Computed values

Calculations on CdSb2 [I4122] with r2SCAN with spin–orbit coupling (remark: The undoped crystal's own electrons and holes change the coefficient by 10 μV/K or more up to 10¹⁸ per cm³ at 300 K, up to 10¹⁹ at 600 K and up to 10²⁰ at 900 K, and the second set's often at heavier doping and lower temperature too. Those values, of which some even have their sign reversed, hang on the gap, and on giving electrons and holes the same relaxation time. r2SCAN usually makes a gap too narrow. HSE06 gives these bands a gap of 0.34 eV) yield a undoped Seebeck coefficient with scattering by density of states (300 K) of -188 μV/K, a undoped Seebeck coefficient with scattering by density of states (600 K) of -158 μV/K and a undoped Seebeck coefficient with scattering by density of states (900 K) of -126 μV/K.

With HSE06 with spin–orbit coupling, we obtain for electrons in ScTaO4 [C2/c] a highest power factor over relaxation time (300 K) of 13 ×10¹⁰ W/(m K² s), a highest power factor over relaxation time (600 K) of 36 ×10¹⁰ W/(m K² s) and a highest power factor over relaxation time (900 K) of 48 ×10¹⁰ W/(m K² s).